formula	symmetry	system	theory	remark	result	experimental value
Li3SrPd	P21/m	(001) surface	DFT (r2SCAN)	-	E_vac − EF 2.99 eV	-
Cd₂Ag₄Gd₃	I4/mmm, no. 139	-	DFT (r2SCAN)	-	formation energy per atom -0.24 eV atom⁻¹	-
As4S3	Pnma	(031) surface	r²SCAN+rVV10	-	surface energy σ 0.16 J/m²	-
PdMgGd	P6̄2m, no. 189	-	DFT (r2SCAN)	the magnetic order is undecided	net spin moment 2.54 μB/atom	-
AlLa (100) surface	Cmcm, no. 63	-	DFT (r2SCAN)	-	E_vac − EF 2.28 eV	-
CoZnBaF₇	P2₁/c, no. 14	-	r²SCAN+U	-	formation energy per atom -2.94 eV atom⁻¹	-
PdY₃ (021) surface	Pnma, no. 62	-	DFT (r2SCAN)	-	E_vac − EF 3.23 eV	-
KHS3	P21	(110) surface	r²SCAN+rVV10	-	surface energy σ 0.27 J/m²	-
Sn₅Co₆Dy₃	Immm, no. 71	-	DFT (r2SCAN)	4f moments left out	maximum local moment m_max 1.89 Bohr magnetons; spontaneous magnetization 0.00 T; abs(P(EF)) 0.00 %; energy of the lowest non-ferromagnetic order relative to the ferromagnetic state -39 meV per magnetic atom	-
YCrB₂O₆	R3̄, no. 148	-	a test of r²SCAN's magnetic order (no splitting calculated)	not an altermagnet	average altermagnetic spin splitting (HSE06) 0.000 eV	-
ScAsO₃	Pnma, no. 62	-	hybrid DFT (HSE06)	-	formation energy per atom -2.37 eV atom⁻¹	-
NbCsN₂	Fd3̄m, no. 227	-	DFT (r2SCAN)	-	theoretical density 4.79 g cm⁻³; E_hull (compound itself excluded from the hull) 9 meV atom⁻¹; atomization energy per atom 5.18 eV atom⁻¹	-
CS₂O₃F₂ (101̄3) surface	P3₁21, no. 152	-	r²SCAN+D4	perhaps lowered by a distortion	surface energy σ 0.20 J/m²	-
MgCu₂SiS₄	I4̄2m, no. 121	-	r²SCAN+rVV10	-	calculated band gap 2.14 eV	MgCu2SiS4 (orthorhombic, Pmn21): band gap = 3.2 eV
Mn₃SnP₄O₁₆	Pm, no. 6	-	r²SCAN+U	-	B0 46 GPa	-
NdFeGe2O7	P21/c	-	r²SCAN+U	4f moments left out	maximum local moment m_max 3.91 Bohr magnetons; spontaneous magnetization 0.00 T; energy of the lowest non-ferromagnetic order relative to the ferromagnetic state -5 meV per magnetic atom	-
VRb₂F₆	I4/mmm, no. 139	-	DFT (r2SCAN)	-	formation energy per atom -3.24 eV atom⁻¹	-
C₆H₃N₂SBr	P1̄, no. 2	-	r²SCAN+rVV10	-	net spin moment 0.00 μB/atom	-
CuAg₂SbS₄	I4̄2m, no. 121	-	DFT (r2SCAN)	-	formation energy per atom -0.20 eV atom⁻¹	-
cubic K2TeBr6	Fm-3m	-	hybrid DFT (HSE06)	-	calculated minimum direct band gap 2.73 eV	-
ZnBeO2	Pna21	(110) surface	DFT (r2SCAN)	-	surface energy σ 1.31 J/m²	-
Mn6Co5Ga	Cmmm	-	DFT (r2SCAN)	-	shear modulus G 100 GPa; E-modulus 246 GPa	-
cesium hexachloroplumbate(IV)	Fm3̄m, no. 225	-	hybrid DFT (HSE06)	-	calculated minimum direct band gap 2.43 eV	-
Ca₂NaIO₆	P2₁/c, no. 14	-	the RPA on formation and cohesion (on r²SCAN's orbitals)	-	compound formation energy from RPA total energies -1.99 eV atom⁻¹; RPA atomization energy per atom 4.00 eV atom⁻¹	-